| crystal | space group | case | functional | remark | result |
|---|---|---|---|---|---|
| ZnH12TeO9 | R3, rhombohedral | at 3 GPa | HSE | - | computed VBM–CBM gap 5.8 eV |
| Ti3PtS8 | R-3m, rhombohedral | at 1.5 GPa | HLE17 | - | computed VBM–CBM gap 0.3 eV |
| TiLiAu | I4mm, tetragonal | - | PBEsol+SOC | not the ground state | density of states within about 0.2 eV of the Fermi energy 0.734 states/eV per atom; largest local spin magnetic moment μ_spin 0.512 μ_B; maximum absolute m_orb over all atomic sites 0.011 μ_B |
| Pd2Ga | C2/m, monoclinic | - | GGA-PBEsol | - | Debye characteristic temperature from elastic data 294.2 K |
| Ni3Co | P63/mmc, hexagonal | +2.4% biaxial strain in the (0001) plane, other dimensions held | GGA-PBEsol | - | mean nearest-neighbour distance 2.466 Å; minimum first-shell coordination distance d_min of Ni 2.466 Å; largest Ni–ligand distance in the first coordination shell 2.520 Å |
| LiCuCl3 | Cmc21, orthorhombic | - | r2SCAN+D3(BJ) | - | magnetization M 0.2 μ_B/atom |
| GeIn4STe6 | P-3m1 | - | r2SCAN+rVV10 | - | volume per atom 29 Å^3/atom |
| Mn6ZnSn | Pm | at 8 GPa | GGA-PBEsol | - | density of states within about 0.2 eV of the Fermi energy 1.155 states/eV per atom; spin polarization P close to the Fermi level -12.83 %; largest local spin magnetic moment μ_spin 2.068 μ_B |
| MnIr2Zn | P4/mmm, tetragonal | - | GGA-PBEsol | not the ground state | C12 104.0 GPa; C13 195.6 GPa; C33 352.1 GPa; C44 136.2 GPa; largest local spin magnetic moment μ_spin 0.799 μ_B; VRH Poisson's ratio 0.284 |
| Cs2LiCrH6 | P-3m1, trigonal | spins alternating (0001) planes | SOGGA | - | computed VBM–CBM gap 2.2 eV |
| LiTaPt2 | P4/mmm | - | HSE | - | computed VBM–CBM gap 0.0 eV |
| MoCd6 | Fm-3m, cubic | - | PET-OMat-S (machine-learned potential) | without LO-TO splitting | highest phonon wavenumber at q = 0 (without LO–TO splitting) 175 cm⁻¹ |
| C22H14N2O2S | C2/c, monoclinic | -0.8% biaxial strain in the (100) plane | HSE06+D3(BJ) | doubtful | mh* (harmonic average over directions) 6.146 m₀ |
| C16H10ZnN4S4 | C2, monoclinic | - | rVV10 | doubtful | me* 3.34 m₀ |
| Rb2Na3Br5 | C2/m, monoclinic | -1% uniaxial strain along [001] | GGA-PBEsol | - | computed VBM–CBM gap 3.9 eV |
| HfTi2PtSe8 | P2/m, monoclinic | +3.6% shear strain between [100] and [010] | r2SCAN+rVV10 | - | mean nearest-neighbour distance 2.555 Å; minimum first-shell coordination distance d_min of Hf 2.628 Å; largest Hf–ligand distance in the first coordination shell 2.663 Å |
| Ca2YSe3 | P-3m1 | - | DFT-LDA | - | density of states within about 0.2 eV of the Fermi energy 0.249 states/eV per atom |
| ScRu2BP | Cmcm, orthorhombic | - | PBEsol+U+SOC | - | density of states within about 0.2 eV of the Fermi energy 0.472 states/eV per atom |
| Mn8Ge | I4/mmm | - | r2SCAN+rVV10 | - | formation energy 0.3 eV/atom |
| Lu3O | P63/mcm, hexagonal | +1.6% biaxial strain in the (10-10) plane | r²SCAN | - | density of states within about 0.2 eV of the Fermi energy 0.823 states/eV per atom; average in-plane normal stress (+ tensile, − compressive) 2.265 GPa |
| RbNa2VO4 | I-42m, tetragonal | - | PET-MAD-S 1.6 (machine-learned potential) | - | lowest zone-center optical phonon frequency (negative if imaginary) 112.5 cm⁻¹ |
| La3Mg4Lu | P4/mmm, tetragonal | +2.25% biaxial strain in the (001) plane | r2SCAN+D4 | - | computed VBM–CBM gap 0.0 eV |
| Cd2Zn4Se3Te3 | P3m1, trigonal | - | PET-OMat-S (machine-learned potential) | - | bulk modulus 44 GPa |
| MnNi2Al5 | I4/mmm | - | GGA-PBEsol | - | ρ 4.923 g/cc; mean nearest-neighbour distance 2.523 Å; a-axis length 3.849 Å; unit-cell edge length c 13.99 Å; mean bond length between the Ni site and its 12 nearest neighbours 2.557 Å |